Computed values

| formula | space group | case | method | remark | result |
|---|---|---|---|---|---|
| p(2×2)-reconstructed Si(100) (initially bare, buckled dimers) after an uptake of 8.5 F atoms nm⁻² | - | one impact of a neutral 25 eV Ar atom, incident along the normal, aimed at a point 0.1 Å from the highest Si atom, on a line that passes 0.78 Å from F 1.4 Å above the top and 0.10 Å from Si at the top, slab at 0 K, depths below the host's highest atom, negative above it | r2SCAN molecular dynamics | one trajectory, not a mean | potential energy gain after 1.2 fs -0.01 eV; potential energy gain after 7.1 fs 0.14 eV; potential energy gain after 13 fs 1.72 eV; potential energy gain after 20.4 fs 7.52 eV; potential energy gain after 30.6 fs 4.64 eV; potential energy gain after 52.7 fs 8.50 eV |
| low-cristobalite SiO₂(101) (single-silanol coverage: 4.9 nm⁻²) | - | band of the O-H stretch of weakly hydrogen-bonded OH bonded to Si (one mode per cell) at the reacting site after the step O-HfCl3* + glycol → O-HfCl2(OCH2CH2OH)* + HCl (earlier: HfCl4 binds at O-H and loses Cl as HCl), 1.6 nm² cell | rev-vdW-DF2 | the product may have lower forms | bond length averaged over the stretching bonds 0.977 Å |
| monoclinic hafnia | #14 | In on the Hf site neighboring Zr on the Hf site, charge +1, spin 1, about C1 symmetry, nucleus: O with 1 Zr at 2.04 Å and 2 Hf at 2.08 to 2.16 Å, 2.67 Å from the atom with the most spin | r2SCAN on HSE06 geometries | in a test radical the isotropic part was over 25% off the all-electron value | ¹⁷O isotropic hyperfine coupling constant -8.84 MHz; uniaxial hyperfine constant b of the oxygen-17 nucleus (A∥ = a + 2b) -8.91 MHz |
| the reaction CH3CH(CH3)OH* → CH3C(CH3)OH* + H* on Ru(0001) precovered with 2.0 CH2CHCHCH2 per nm² | - | 1.02 nm² cell | harmonic transition-state theory on rev-vdW-DF2 | this method missed its lab check on clean surfaces' barriers; may be too fast, as any rise to the separated fragments isn't counted | decadic logarithm of the forward rate coefficient in s⁻¹ at 200 °C 3.9; decadic logarithm of the forward rate coefficient in s⁻¹ at 300 °C 5.3; decadic logarithm of the forward rate coefficient in s⁻¹ at 400 °C 6.4 |
| tantalum trialuminide | #139 | D022 structure, in compression along [110], other stresses relaxed | r²SCAN | - | volumetric strain (expansion positive) under 12% compressive strain -9.1 % |
| germanium-I | - | Mo on a lattice site, in its lowest form at each charge | r²SCAN | the spin is unsure; one charge would lose its carrier to a band | acceptor ionization energy (0/1-) 0.54 eV; pressure coefficient of ε(0/-1) − EV -6 meV/GPa; pressure coefficient of EC − ε(0/-1) 53 meV/GPa |
| O-deficient, La-doped monoclinic Hf₀.₂₅Zr₀.₇₅O₂ (P21/c), 6.25% of cation sites holding La and 1.56% of O sites empty for charge neutrality | - | stress-free, one quasi-random Zr23Hf7La2O63 cell | r2SCAN+rVV10 | not checked against measurements | mean electronic dielectric constant 4.81 |
| a free-standing (211) film of 5 cation layers cut from antipolar orthorhombic (Pbca) Hf0.5Zr0.5O2 | - | indexed on a 10.0 × 5.2 × 5.1 Å cell, Hf and Zr in alternate planes, at -3% biaxial strain, bare | r2SCAN+rVV10 | not checked against measurements | cation layer 1 effective coordination number (layers numbered from the higher-vacuum-level side) 5.8; cation layer 2 effective coordination number (layers numbered from the higher-vacuum-level side) 6.8; cation layer 3 effective coordination number (layers numbered from the higher-vacuum-level side) 6.7; cation layer 4 effective coordination number (layers numbered from the higher-vacuum-level side) 6.8; cation layer 5 effective coordination number (layers numbered from the higher-vacuum-level side) 5.8 |
| diffusion of the interstitial F along the Σ7 (321)[-111] symmetric tilt grain boundary in CsCl-type RuAl | - | - | r²SCAN | not checked against measurements; some host atoms leave their sites in the lowest form | activation energy for migration along [-111] 0.72 eV; activation energy for migration along [1-45] 2.08 eV; excess migration barrier over bulk for the easiest direction 0.60 eV; migration barrier in the easiest direction minus the bulk's, plus the segregation energy -1.56 eV |
| MgO | Fm-3m | S on O's site, charge +3, spin 1/2, about C1 symmetry, nucleus: O with 1 S at 1.69 Å and 4 Mg at 2.08 to 2.30 Å, 1.69 Å from the atom with the most spin | HSE06 | this charge is never the stable one | ¹⁷O isotropic hyperfine coupling constant 1.06 MHz; uniaxial hyperfine constant b of the oxygen-17 nucleus (A∥ = a + 2b) -5.41 MHz; ¹⁷O CQ -13.6 MHz; nuclear quadrupole coupling asymmetry η 0.10; site spin magnetisation (Voronoi-cell integration) 0.015 electrons; integrated p spin density inside the atomic PAW sphere 0.009 electrons |
| bare (111)-oriented bixbyite In₂O₃ surface | - | etch step *OH + *OH → *O + H2O(g) (H2O forming from OH and a neighbouring OH; once the site has reacted with 2 HCl), 1.78 nm² cell | r2SCAN+rVV10 | - | difference in outward supercell dipole between the transition state and the starting surface (TS minus surface) -0.17 e Å; slab HOMO energy vs. vacuum after reaction, with any gas-phase product removed -6.92 eV; E_LUMO − E_vac of the slab (after the step, any gaseous product desorbed) -5.53 eV; outward dipole difference per cell, μ_final − μ_initial, between the surfaces after and before the step, with any gaseous product desorbed -0.48 e Å |
| amorphous In-Ga-Zn oxide (In:Ga:Zn = 2:3:1) | - | 14 O atoms (those within 4 Å of the defect) at an O vacancy holding one H (charge +1; as H on metal; the missing O was bonded to 1 In and 2 Ga; nearest metals Ga at 1.6 Å, In at 2.5 Å, Ga at 2.8 Å, Ga at 2.8 Å and In at 3.2 Å) | r²SCAN | not checked against measurements; a learned potential made the glass; includes a lasting rearrangement of the glass; without the cell's charged background, about 0.2 eV higher per unit of positive charge | mean initial-state chemical shift in O 1s binding energy with respect to the same sites in the defect-free host 0.13 eV |
| amorphous In-Ga oxide (In:Ga = 1:2) | - | In atom (bonded to 6 O; to 5 O without the defect; 2.67 Å from the defect) at an O vacancy (charge 0; the missing O was bonded to 2 In and 1 Ga; nearest metals Ga at 1.6 Å, In at 1.7 Å, In at 2.7 Å, In at 2.9 Å and Ga at 3.4 Å) | r²SCAN | not checked against measurements; a learned potential made the glass; with the core hole its sign may differ | ΔEB(In 1s, initial state) with respect to the pristine-film In average 0.30 eV; initial-state In 1s core-level shift (CLS) from the same atom's binding energy in the pristine structure 0.31 eV |
| uncovered monoclinic ZrO₂ (-111) | - | ligand transfer O* + PCl3 → O-PCl2* + Cl*, which hands Cl to a top Zr atom (originally bonded to 6 O), 1.33 nm² cell | ωB97M-V//r2SCAN+rVV10 | not checked against measurements; a higher saddle may lie on the way; a lower path may exist; other bonds change too; the saddle may be that of another motion | activation energy from an intermediate 1.43 eV; transition-state energy relative to the separated reactants 0.30 eV; ETS − E_intermediate for the reverse step 3.57 eV; effective barrier, defined as the largest rise from any state to a later state 1.43 eV |
| theta-aluminum oxide | - | H interstitial neighboring a H interstitial, charge -1, spin 1/2, about C1 symmetry, nucleus: O with 1 H at 1.50 Å and 3 Al at 1.84 to 1.92 Å, 1.5 Å from the atom with the most spin | r2SCAN on HSE06 geometries | this charge is never the stable one; in a test radical the isotropic part was over 25% off the all-electron value | ¹⁷O isotropic hyperfine coupling constant -144 MHz; uniaxial hyperfine constant b of the oxygen-17 nucleus (A∥ = a + 2b) -37.4 MHz |
| P21/c-phase ZrO₂ doped with magnesium (3.12% of cations), with oxygen vacancies on 1.56% of oxygen sites for charge compensation and on another 3.12% without compensation | - | stress-free, one quasi-random Zr31MgO61 cell | HSE06 | not checked against measurements | mean strain-clamped static permittivity, electronic plus ionic 19.0; mean electronic dielectric constant 4.91; lowest principal static κ at fixed strain 16.4; intermediate principal clamped static permittivity ε^S 19.7; ε_max^S (static, largest principal value) 21.0 |
| reaction Al(N(CH3)2)2(acac)* → Al(N(CH3)2)(acac)* + N(CH3)2* on Al-terminated NiAl(100) | - | acac: acetylacetonate | rev-vdW-DF2 | this method missed its lab check | transition-state energy relative to the adsorbed reactant 0.58 eV; transition-state energy referenced to the vapor-phase reactant -3.53 eV |
| amorphous In-Ga-Zn oxide (In:Ga:Zn = 1:4:1) | - | Zn atom (bonded to 4 O and 1 H; to 5 O without the defect; 1.79 Å from the defect) at an O vacancy holding one H (charge +1; as H on metal; the missing O was bonded to 1 In, 1 Ga and 2 Zn; nearest metals Zn at 1.9 Å, Zn at 1.9 Å, In at 2.2 Å, Ga at 2.5 Å and Ga at 3.6 Å) | LAK on r2SCAN geometries | such values missed their lab check; a learned potential made the glass | QCC C_Q for Zn-67 -19.7 MHz |
| wurtzite aluminum nitride | - | Y on the Al site neighboring Y on the Al site, charge -1, spin 1/2, about Cs symmetry, nucleus: Al with 4 N at 1.82 to 1.91 Å, 3.13 Å from the atom with the most spin, mean of 2 alike | DD-PBE0 on HSE06 geometries | - | ²⁷Al quadrupolar coupling constant 4.74 MHz; site spin magnetisation (Voronoi-cell integration) 0.007 electrons |
| (100)-oriented Si₀.₅Ge₀.₅ (2×1 surface reconstruction, termination of 1 Cl/dimer atom) | - | one impact of a neutral 50 eV Ar atom, incident at 55° from the normal, on a line that passes 1.64 Å from Cl 2.0 Å above the top and 1.44 Å from Cl 1.9 Å above the top, slab at 0 K, depths below the host's highest atom, negative above it | r2SCAN molecular dynamics | one trajectory, not a mean | potential energy gain after 106.4 fs 12.74 eV; potential energy gain after 149 fs 18.78 eV; potential energy gain after 485 fs 11.23 eV |
| amorphous phase of In-Ga-Zn-O with 2:1:1 cation stoichiometry | - | Zn atom (bonded to 4 O; 3.81 Å from the defect) at an O vacancy (charge 0; the missing O was bonded to 3 In and 1 Zn; nearest metals Zn at 1.5 Å, In at 2.1 Å, In at 2.1 Å, In at 2.6 Å and In at 3.5 Å) | r²SCAN | not checked against measurements; a learned potential made the glass; it may ionize in a larger cell; with the core hole its sign may differ | ΔEB(Zn 1s, initial state) with respect to the pristine-film Zn average -0.44 eV; initial-state Zn 1s core-level shift (CLS) from the same atom's binding energy in the pristine structure -0.03 eV |
| the reaction H2* → 2 H* on Al-terminated γ-TiAl(110) precovered with 11.0 Cl per nm² | - | 1.37 nm² cell | rev-vdW-DF2 | this method missed its lab check on clean surfaces' barriers; the layer has a lower arrangement that the search missed; the barrier may be too high, as the path starts above the reactants' lowest state; the surface itself rearranges; counts from the reactant's rearranged layer; the top may be too high, as its layer is in a higher form than the reactant's; may include a further rebuilding of the surface; the layer is metastable; the saddle is mainly another motion than the bond's breaking; it binds differently on the clean surface | TS energy shift, covered minus clean surface, gas-referenced 0.70 eV |
| Nb₂O₅ in non-crystalline form | - | reaction Nb-O + CH3OH → Nb-OCH3 + H-O of one molecule with one Nb-O bond, at one 3.39 Å bond picked for a low transition state, with the attacked Nb bonded to 5 O, and the leaving O to 2 Nb at angles of 113° and 134° to the bond | r2SCAN+rVV10 | a learned potential made the glass; other bonds change too; counted from a lower form of the glass | ΔZPE of the pre-reaction complex (vs. free molecule + bare glass) 0.08 eV |
| amorphous In-Zn oxide (In:Zn = 1:3) | - | O atom (neighbours Zn at 1.89 Å (which has 3 O), Zn at 2.06 Å (4 O), Zn at 2.06 Å (4 O), In at 2.25 Å (5 O); 1.57 Å from the defect) at an O vacancy (charge +2; the missing O was bonded to 1 In and 3 Zn; nearest metals Zn at 2.1 Å, Zn at 2.1 Å, In at 2.5 Å, Zn at 2.8 Å and In at 3.3 Å) | r2SCAN ΔSCF | not checked against measurements; a learned potential made the glass; without the cell's charged background, about 0.2 eV higher per unit of positive charge | O 1s core-level binding energy shift relative to the O average in the defect-free film 1.16 eV |